Simulation summary

[r²SCAN] ordered LaPd2Ga0.5Al1.5 [P-4m2], -2.4% uniaxial strain along [001]: mean transverse strain = 1.070 %
[HSE06] HfO2 [P42/nmc], +0.8% uniaxial strain along [110]: mean transverse strain = -0.146 %
[r²SCAN] La2PdPtGe2N2 [P-4m2], -1.6% uniaxial strain along [110]: mean transverse strain = 0.498 %
[r²SCAN] ordered In0.8Al0.2P0.8Sb0.2 [R3m], -0.5% uniaxial strain along [0001]: mean transverse strain = 0.127 %
[r²SCAN] Mo5Ge3 [I4/mcm], -1.5% uniaxial strain along [001]: mean transverse strain = 0.380 %
[PBEsol] Np2Rh2Sn [P4/mbm], +2% uniaxial strain along [001]: mean transverse strain = -0.814 %
[r2SCAN+rVV10] WSbBi [I4/mmm], +1.6% uniaxial strain along [001]: mean transverse strain = -0.170 %
[r2SCAN+rVV10] ZrSn3S7Te [P3m1], -1.6% uniaxial strain along [1-100]: mean transverse strain = 0.418 %
[r²SCAN] Nb2Mo2CN3 [P3m1], -1.2% uniaxial strain along [0001]: mean transverse strain = 0.346 %
[r²SCAN] Zr3W2 [I4/mmm], -0.8% uniaxial strain along [001]: mean transverse strain = 0.281 %
[r2SCAN+D3(BJ)] TaSn2Pt2Se10 [P-3m1], -0.8% uniaxial strain along [1-100]: mean transverse strain = 0.317 %
[PBEsol] L10 CoPt, +1% uniaxial strain along [001]: mean transverse strain = -0.296 %
[r²SCAN] Sc4Ni6SiGe [P-3m1], -1.6% uniaxial strain along [11-20]: mean transverse strain = 0.366 %
[r²SCAN] ordered In0.6Al0.4P0.4Sb0.6 [R3m], -1.2% uniaxial strain along [1-100]: mean transverse strain = 0.324 %
[r²SCAN] ordered In0.25Ga0.75Sb0.75As0.25 [R3m], -3% uniaxial strain along [11-20]: mean transverse strain = 0.690 %
[r²SCAN] RuCu3Al3 [R3m], -1% uniaxial strain along [11-20]: mean transverse strain = 0.373 %
[r²SCAN] V2CrRuN4 [P3m1], -1.2% uniaxial strain along [1-100]: mean transverse strain = 0.278 %
[r²SCAN] Pd6Se [R-3m], +1% uniaxial strain along [1-100]: mean transverse strain = -0.482 %
[HSE06] ordered Zn0.875Hg0.125Se0.875Te0.125 [P3m1], +2% uniaxial strain along [0001]: mean transverse strain = -0.496 %
[HSE06] InGaO3 [P61], -2% uniaxial strain along [0001]: mean transverse strain = 0.786 %
[r²SCAN] Ta6FeAlGa [P-6], +0.5% uniaxial strain along [0001]: mean transverse strain = -0.185 %
[r²SCAN] AgSe [I4/m], +1.2% uniaxial strain along [001]: mean transverse strain = -0.404 %
[r²SCAN] Na2Sc2As2O [I4/mmm], +2.4% uniaxial strain along [001]: mean transverse strain = -0.189 %
[PBEsol] EuFCl [P4/nmm], +1% uniaxial strain along [001]: mean transverse strain = -0.344 %